{"formula": "YRuGa3", "sg": "Pm-3m", "case": "Y 3d5/2 core level", "xc": "HSE06", "binding energy relative to the Fermi level [eV]": 154.74}
{"formula": "CaPd2P2", "sg": "I4/mmm", "case": "Pd 3d5/2 core level", "xc": "HSE06", "binding energy relative to the Fermi level [eV]": 334.29}
{"formula": "AgMo6Te6", "sg": "C2/m, monoclinic", "case": "Ag(3d) photoemission peak, reference: silver, in space group 225", "xc": "r²SCAN", "binding energy relative to the Fermi level [eV]": 368.01, "ΔBE [eV]": -0.29, "core-level shift in the initial-state approximation [eV]": -0.68, "core-level shift due to final-state effects [eV]": 0.39}
{"formula": "MoSb2Se", "sg": "P2_1/c, monoclinic", "case": "Mo(3d) photoemission peak, reference: molybdenum, in space group 229", "xc": "r²SCAN", "binding energy relative to the Fermi level [eV]": 228.01, "ΔBE [eV]": 0.11, "core-level shift in the initial-state approximation [eV]": 0.29, "core-level shift due to final-state effects [eV]": -0.18}